Simulation summary

[r2SCAN ΔSCF on r2SCAN+rVV10 geometries] α-cristobalite SiO2(101) with 4.9 Q³ silanols/nm², O atom (bonded to C and Al; accepting 2 H bonds from O) of intact adsorbed AlMe2(OiPr), areal coverage of 0.61 per square nanometer (remark: its lab check passed, but had no case like this): core-level O 1s binding energy (from the vacuum level of the adsorbate-free surface, calibrated to one measured line) = 536.86 eV, core-level O 1s binding-energy shift (relative to the substrate's own line) = -1.12 eV, initial-state part of the O 1s shift (relative to the substrate's own line) = -0.71 eV, final-state (screening) part of the O 1s shift (relative to the substrate's own line) = -0.41 eV
[HSE06 ΔSCF on r2SCAN+rVV10 geometries] amorphous HfO2 with 6.7 OH groups/nm², surface O atom (bonded to O and 3 Hf; 4.6 Å below the adsorbate-free surface's top heavy atom; one of 2 alike) beside reacted XeF2 (split into Xe (with no bond to the surface) and 2 × F (on Hf)), areal coverage of 0.84 per square nanometer (remark: its lab check passed, but had no case like this; one small patch, and a learned potential made the glass; other products may be lower; less sure, as electrons probably drifted into a level that the hole pulls down): core-level O 1s binding energy (from the vacuum level of the adsorbate-free surface, calibrated to one measured line) = 536.95 eV, core-level O 1s binding-energy shift (relative to the substrate's own line) = 2.60 eV